Calculated properties

antifluorite Mg2Pb, in the unit cell of Mg2Sn
functional: GGA-PBE
vL (polycrystal): 3.665 km/s
transverse acoustic velocity vT in polycrystalline form: 2.015 km/s
Debye temperature from elastic constants: 224.2 K
observed: unstrained Mg2Pb (Fm-3m): Debye temperature = 244 K (300 K)

rutile (TiO2)
functional: GGA-PBE
calculated band gap: 1.9 eV
observed: band gap = 3.0 eV (rutile, bulk)

TaNbW2 (space group P2/m, monoclinic), -3% uniaxial strain parallel to [010]
functional: GGA-PBE
longest Ta bond length in the first coordination shell: 2.844 angstrom
average transverse strain: 1.134 %

Be2BiBr (space group P3m1, trigonal), in the unit cell of Be2BiI
functional: PBE+D3(BJ)
remark: without LO-TO splitting
highest Γ-point phonon frequency: 487 1/cm

MgZn5S6 (space group Cm)
functional: GGA-PBE
mh* (harmonic average over directions): 0.501 m₀

ZrSnSSe3 (space group P3m1, trigonal), biaxially strained by +1% in the (0001) plane
functional: CHGNet 0.3.0+D3(BJ) (machine-learned potential)
strain-induced change in total energy: 0.763 meV/atom
mean in-plane normal stress in the tension-positive convention: 0.536 GPa

VFe2Be (space group Fm-3m, cubic)
functional: GGA-PBEsol
mass per unit volume: 7.121 g/cm^3
mean nearest-neighbour distance: 2.351 angstrom
lattice parameter along the a axis: 5.430 angstrom
⟨dNN⟩ (Be site, 8-fold coordination): 2.351 angstrom

InAu3Se2 (space group Pmmm, orthorhombic)
functional: LDA
average volume per atom: 23 Å3/atom

Sn3GeTe4 (space group Pm-3m, cubic)
functional: GGA-PBE
heat of formation: -0.2 eV per atom

TiPt2S2Se4, two-dimensional crystal, uniaxial ε = -2% along the shortest lattice translation
functional: GGA-PBE
remark: doubtful
ionization potential (IP): 5.4 eV

In3GaSe3S (space group P3m1, trigonal), +1.6% uniaxial strain parallel to [11-20]
functional: PBE+D3(BJ)
calculated band gap: 0.3 eV

Al2InGaO6 (space group P-3m1, trigonal), biaxially strained by +0.8% in the (0001) plane
functional: MACE-MPA-0 (machine-learned potential)
strain-induced change in total energy: 1.503 meV/atom
mean in-plane normal stress in the tension-positive convention: 2.786 GPa